Calculated properties

cubic Laves phase YIr2 by PBE → density of states within about 0.2 eV of the Fermi level 0.614 states/eV per atom
HfW (Cmmm) by PBEsol → density of states within about 0.2 eV of the Fermi level 1.149 states/eV per atom, mean Fermi velocity 5.207 10⁵ m/s
HfSSe (P-6m2) by vdW-DF-cx (remark: doubtful) → density of states within about 0.2 eV of the Fermi level 0.161 states/eV per atom
AuBiTe2 (P3m1) by LAK → density of states within about 0.2 eV of the Fermi level 0.242 states/eV per atom, mean Fermi velocity 4.575 10⁵ m/s
rutile iridium dioxide, -2% uniaxial strain along [110] by rev-vdW-DF2 → density of states within about 0.2 eV of the Fermi level 0.478 states/eV per atom
HfZrCN (R3m) by PBE → density of states within about 0.2 eV of the Fermi level 0.246 states/eV per atom, mean Fermi velocity 8.319 10⁵ m/s
VWN2Se2 (P4/mmm), -1.5% biaxial strain in the (001) plane by r2SCAN+rVV10 (remark: doubtful: the average over energy may be far from the value at the Fermi level itself, and can even change the other way) → density of states within about 0.2 eV of the Fermi level 0.424 states/eV per atom, spin polarisation near the Fermi level 15.63 %
MnFe2Si (Fm-3m) by LDA → density of states within about 0.2 eV of the Fermi level 0.961 states/eV per atom, mean Fermi velocity 1.401 10⁵ m/s, spin polarisation near the Fermi level 97.95 %, largest spin moment on one atom 2.680 μB
TiNbN2 (P4/mmm), +2% uniaxial strain along [100], other dimensions held by PBE → density of states within about 0.2 eV of the Fermi level 0.486 states/eV per atom, mean Fermi velocity 7.532 10⁵ m/s, uniaxial stress, positive in tension 8.637 GPa
ordered Ga0.75Al0.25As0.25Sb0.75 (P3m1), -2% biaxial strain in the (10-10) plane by PBE → density of states within about 0.2 eV of the Fermi level 0.040 states/eV per atom, energy relative to the unstrained cell 7.999 meV/atom, mean in-plane stress, positive in tension -2.237 GPa
CoNi2Si6 (P-3m1), -0.5% biaxial strain in the (0001) plane by LDA → density of states within about 0.2 eV of the Fermi level 0.201 states/eV per atom
ordered Ti0.75Hf0.25 (P63/mmc), on the lattice of Ti3Al by r2SCAN → density of states within about 0.2 eV of the Fermi level 0.830 states/eV per atom